DFT results

SCAN+rVV10 gives TiPtO₄ in C2/m, no. 12 a m_h* (harmonic average over directions) of 1.704 m_0 and a relative energy E_rel (reference: Imm2 structure) of 180.5 meV atom⁻¹.
r²SCAN gives SiGe in P-6m2, no. 187 (-1.5% biaxial strain in the (10-10) plane) a m_h* (harmonic average over directions) of 0.198 m_0, a strain energy E_s of 6.460 meV atom⁻¹ and a mean in-plane stress σ_∥ (positive = tensile) of -3.171 GPa.
r²SCAN gives Al₅P₂AsSb₂ in Imm2, no. 44 a m_h* (harmonic average over directions) of 0.268 m_0.
GAM predicts that PbBi₂S₄ in R-3m, no. 166 has a m_h* (harmonic average over directions) of 0.699 m_0.